Calculated properties

The adsorbed product of the step O-MoOCl3* + H2S → O-MoOCl2(SH)* + HCl (earlier: MoOCl4 binds at O-H and loses Cl as HCl) on (101)-oriented α-cristobalite SiO2 with a single-silanol surface concentration of 4.9 × 10¹⁴ cm⁻² (surface coverage 0.61 nm⁻²) was studied in r²SCAN on r²SCAN+rVV10 geometries (remark: the product may have lower forms), where its vacuum level with the adsorbate relative to that of the adsorbate-free surface equals 0.11 eV.